{"compound": "thermal (non-plasma) ALD of Co onto Co(0001) with sequential Co(tmeda)Cl2 and CH3OH exposures, Co(tmeda)Cl2 first", "system": "doses: 10 Pa for 2 s then 100 Pa for 10 s, with 5 s purges, tmeda: tetramethylethylenediamine", "method": "a mean-field microkinetic model on r2SCAN+rVV10//rev-vdW-DF2 (worse than guessing on published processes)", "remark": "this model missed its lab check; the model has no sink for the precursor's carbon, so any that stays limits growth; no growth of Co, with solid C favoured; that may be false, as this functional puts deposition too far uphill", "net Co growth per cycle (100 °C) [atoms/nm²]": 0.00, "net Co growth per cycle (200 °C) [atoms/nm²]": 0.00}